First-principles data

According to PBEsol, fully quasi-harmonic, NbP₂ (space group No. 12) has a direction-averaged CLTE (PBEsol, full QHA, T = 300 K) of 5.3 ×10⁻⁶ K⁻¹. According to DFT (PBEsol), Zr5Bi3Sb (space group P63/mcm) has a direction-averaged CLTE (PBEsol, full QHA, T = 300 K) of 12.4 ×10⁻⁶ K⁻¹ and a PBEsol percentage of the other modes' thermal expansion cancelled at 300 K by phonons that stiffen on expansion of 0.0 %. According to DFT (PBEsol), Y2Cu (space group Pnma) has a direction-averaged CLTE (PBEsol, full QHA, T = 300 K) of 12.3 ×10⁻⁶ K⁻¹ and a PBEsol percentage of the other modes' thermal expansion cancelled at 300 K by phonons that stiffen on expansion of 0.0 %. According to DFT (PBEsol), Pt₆Li₅P₆ (space group No. 229) has a direction-averaged CLTE (PBEsol, full QHA, T = 300 K) of 12.8 ×10⁻⁶ K⁻¹ and a PBEsol percentage of the other modes' thermal expansion cancelled at 300 K by phonons that stiffen on expansion of 0.0 %. According to DFT (PBEsol), Au₅Ba (space group No. 191) has a direction-averaged CLTE (PBEsol, full QHA, T = 300 K) of 18.3 ×10⁻⁶ K⁻¹, a PBEsol percentage of the other modes' thermal expansion cancelled at 300 K by phonons that stiffen on expansion of 0.0 % and a mismatch between the PBEsol mean linear thermal expansion coefficient at 300 K and 21 × 10⁻⁶ K⁻¹ of 5.1 ×10⁻⁶ K⁻¹. According to DFT (PBEsol), Ga₃Si₅P₂ (space group No. 160) has a direction-averaged CLTE (PBEsol, full QHA, T = 300 K) of 2.2 ×10⁻⁶ K⁻¹ and a PBEsol percentage of the other modes' thermal expansion cancelled at 300 K by phonons that stiffen on expansion of 59 %. According to DFT (PBEsol), Zr₅SiBi₃ (space group No. 193) has a direction-averaged CLTE (PBEsol, full QHA, T = 300 K) of 10.9 ×10⁻⁶ K⁻¹, a PBEsol percentage of the other modes' thermal expansion cancelled at 300 K by phonons that stiffen on expansion of 0.0 % and a mismatch between the PBEsol mean linear thermal expansion coefficient over 300–1000 K and 8 × 10⁻⁶ K⁻¹ of 2.8 ×10⁻⁶ K⁻¹. According to DFT (PBEsol), Ni₄H₅ (space group No. 166) has a direction-averaged CLTE (PBEsol, full QHA, T = 300 K) of 20.9 ×10⁻⁶ K⁻¹ and a PBEsol percentage of the other modes' thermal expansion cancelled at 300 K by phonons that stiffen on expansion of 0.0 %. According to DFT (PBEsol), Li3TbTl4 (space group Im-3m) has a direction-averaged CLTE (PBEsol, full QHA, T = 300 K) of 25.1 ×10⁻⁶ K⁻¹, a PBEsol percentage of the other modes' thermal expansion cancelled at 300 K by phonons that stiffen on expansion of 0.0 % and an adiabatic temperature rise per unit pressure at 300 K (PBEsol) of 11.2 K/GPa. At the PBEsol, fully quasi-harmonic level, AlTi₂B₂ (space group No. 187) shows a direction-averaged CLTE (PBEsol, full QHA, T = 300 K) of 6.7 ×10⁻⁶ K⁻¹. According to PBEsol, fully quasi-harmonic, Ho₂O₂CN₂ (space group No. 164) has a direction-averaged CLTE (PBEsol, full QHA, T = 300 K) of 8.2 ×10⁻⁶ K⁻¹. At the DFT (PBEsol) level, Th2Pd3Ge4 (space group Cmcm) shows a direction-averaged CLTE (PBEsol, full QHA, T = 300 K) of 11.6 ×10⁻⁶ K⁻¹ and a PBEsol percentage of the other modes' thermal expansion cancelled at 300 K by phonons that stiffen on expansion of 0.0 %. At the DFT (PBEsol) level, Pd₃Ba₂Ge₅ (space group No. 72) shows a direction-averaged CLTE (PBEsol, full QHA, T = 300 K) of 18.2 ×10⁻⁶ K⁻¹, a PBEsol percentage of the other modes' thermal expansion cancelled at 300 K by phonons that stiffen on expansion of 0.0 % and a mismatch between the PBEsol mean linear thermal expansion coefficient at 300 K and 21 × 10⁻⁶ K⁻¹ of 4.7 ×10⁻⁶ K⁻¹. According to DFT (PBEsol), Ta2AuBe2 (space group P4/mbm) has a direction-averaged CLTE (PBEsol, full QHA, T = 300 K) of 7.2 ×10⁻⁶ K⁻¹ and a proportion of the positive thermal expansion contribution cancelled by negative-Grüneisen phonons at 300 K in PBEsol of 0.0 %. At the DFT (PBEsol) level, YB2C2 (space group P4/mbm) shows a direction-averaged CLTE (PBEsol, full QHA, T = 300 K) of 6.3 ×10⁻⁶ K⁻¹ and a PBEsol percentage of the other modes' thermal expansion cancelled at 300 K by phonons that stiffen on expansion of 0.0 %. According to DFT (PBEsol), Al₂IrHf₆ (space group No. 189) has a direction-averaged CLTE (PBEsol, full QHA, T = 300 K) of 8.7 ×10⁻⁶ K⁻¹, a PBEsol percentage of the other modes' thermal expansion cancelled at 300 K by phonons that stiffen on expansion of 0.0 % and an absolute value of the thermal pressure coefficient at 300 K (PBEsol) of 3.14 MPa/K. According to DFT (PBEsol), CuLuGe (space group No. 186) has a direction-averaged CLTE (PBEsol, full QHA, T = 300 K) of 14.5 ×10⁻⁶ K⁻¹ and a PBEsol percentage of the other modes' thermal expansion cancelled at 300 K by phonons that stiffen on expansion of 0.0 %. At the DFT (PBEsol) level, Pd₄LuYb₃ (space group No. 229) shows a direction-averaged CLTE (PBEsol, full QHA, T = 300 K) of 15.7 ×10⁻⁶ K⁻¹ and a PBEsol percentage of the other modes' thermal expansion cancelled at 300 K by phonons that stiffen on expansion of 1 %. According to DFT (PBEsol), Zn₂Y (space group No. 74) has a direction-averaged CLTE (PBEsol, full QHA, T = 300 K) of 16.6 ×10⁻⁶ K⁻¹ and a PBEsol percentage of the other modes' thermal expansion cancelled at 300 K by phonons that stiffen on expansion of 0.0 %. According to DFT (PBEsol), Ir₅TiMg₂B₂ (space group No. 127) has a direction-averaged CLTE (PBEsol, full QHA, T = 300 K) of 7.7 ×10⁻⁶ K⁻¹ and a PBEsol percentage of the other modes' thermal expansion cancelled at 300 K by phonons that stiffen on expansion of 0.0 %. According to DFT (PBEsol), CrP₂ (space group No. 36) has a direction-averaged CLTE (PBEsol, full QHA, T = 300 K) of 6.9 ×10⁻⁶ K⁻¹ and a PBEsol percentage of the other modes' thermal expansion cancelled at 300 K by phonons that stiffen on expansion of 0.0 %. According to DFT (PBEsol), Zn₃NbZr₄ (space group No. 229) has a direction-averaged CLTE (PBEsol, full QHA, T = 300 K) of 10.1 ×10⁻⁶ K⁻¹ and a PBEsol percentage of the other modes' thermal expansion cancelled at 300 K by phonons that stiffen on expansion of 0.0 %. At the DFT (PBEsol) level, ε-SnAg₃ (space group No. 59) shows a direction-averaged CLTE (PBEsol, full QHA, T = 300 K) of 24.4 ×10⁻⁶ K⁻¹ and a proportion of the positive thermal expansion contribution cancelled by negative-Grüneisen phonons at 300 K in PBEsol of 0.0 %. Experimentally, it has a linear thermal expansion coefficient of 21 10⁻⁶/K (298 to 333 K). At the DFT (PBEsol) level, Ga₃Pd₅ (space group No. 55) shows a direction-averaged CLTE (PBEsol, full QHA, T = 300 K) of 14.9 ×10⁻⁶ K⁻¹ and a PBEsol percentage of the other modes' thermal expansion cancelled at 300 K by phonons that stiffen on expansion of 0.0 %.